Simulation summary

calcium mercury cadmium sulfide CaHg2Cd2S5 (space group Imm2); HSE06; density: 5.134 g/cm³; mean distance to the nearest neighbour: 2.576 Å; lattice constant a: 4.234 Å; lattice constant b: 4.236 Å; lattice constant c: 29.80 Å; mean distance from the Ca site to its 4 nearest neighbours: 2.695 Å
chalcopyrite InLiS2 (space group I-42d); r²SCAN; density: 3.380 g/cm³; mean distance to the nearest neighbour: 2.448 Å; lattice constant a: 5.704 Å; lattice constant c: 11.23 Å; mean distance from the In site to its 4 nearest neighbours: 2.474 Å [measured: InLiS2 (Pna21): density 3.44 g/cm³ (single crystal, annealed, rose-coloured)]
LuZr3 (space group P-6m2); r²SCAN; density: 7.580 g/cm³; mean distance to the nearest neighbour: 3.193 Å; lattice constant a: 3.304 Å; lattice constant c: 10.40 Å; mean distance from the Lu site to its 12 nearest neighbours: 3.296 Å
As2BaGa2O7 (space group R32); HSE06; density: 4.282 g/cm³; mean distance to the nearest neighbour: 1.858 Å; lattice constant a: 5.359 Å; lattice constant c: 25.19 Å; mean distance from the Ba site to its 6 nearest neighbours: 2.785 Å